Formula & System & Theory & Remark & Barrier to hop into a neighbouring Ta vacancy [eV] \\
\hline
Li on Ta's site in amorphous Cu50Ta50 & mean over sites & RPBE on r2SCAN geometries & not checked against measurements; a learned potential made the glass; some hops end in hardly any well; only 1 site gave a value; sites were chosen for an easy hop of the host's atom & 0.08 \\
gallium in place of an tantalum atom in amorphous Ta50C25N25 & site average & RPBE on r2SCAN geometries & not checked against measurements; a learned potential made the glass; only 2 sites gave a value; sites were chosen for an easy hop of the host's atom & 0.28 \\